According to r2SCAN+rVV10, CaCdTe2 (space group I-42d) has an enthalpy of formation of -1.0 eV/atom.
In the lab, FePO4 (Cmcm) shows a density of 3.84 g/cm³ (FePO4-II (high-pressure phase)). At the r2SCAN+U level, ferric phosphate (space group Cmcm) shows a density of 3.85 g/cm³ and a formation energy ΔEcp relative to the most competing phases of -21 meV per atom.